[rev-vdW-DF2] Al(CH3) adsorbed on Al/Co-terminated CoAl(110) precovered with 14.3 Al per nm², 0.91 nm² cell: net Bader charge on the adsorbate = 0.27 e, work function change on adsorption = 0.05 eV, highest harmonic wavenumber of the adsorbate = 3009 cm-1
[r2SCAN on r2SCAN+rVV10 geometries] CoSi2(111) (bare, Si-Co-Si termination), Co atom (bonded to 4 C and Co) of intact adsorbed Co2(CO)8, coverage 0.91 × 10¹⁴ cm⁻² (remark: at best metastable, as a reacted form is lower): Bader charge of Co (ground state) = 0.54 e
[HSE06 on r2SCAN geometries] amorphous In-Ga-O with In:Ga = 2:1, Ga atom (bonded to 5 O; 3.89 Å from the defect) at an O vacancy with one H 2.8 Å away (charge -1; as H on metal; the missing O was bonded to 2 In and 2 Ga; the metals nearest to the vacant site are In at 1.8 Å, Ga at 1.9 Å, In at 2.2 Å, Ga at 2.5 Å and Ga at 3.6 Å) (remark: such values missed their lab check; a learned potential made the glass; metals trap two of the electrons, and in HSE06 such forms are almost never as stable as charge +1; includes a lasting rearrangement of the glass): quadrupole coupling C_Q of ⁷¹Ga = -17.6 MHz
[HSE06] near-interface N vacancy in Si2N2O/Si(001), 0.2 Å into the Si from interface 1, at a site bonded to 3 Si, Fermi level at the VBM of Si, against N2 molecules (remark: one site in one model; not checked against measurements): formation energy (charge 0) = 3.83 eV, formation energy (charge -1) = 4.59 eV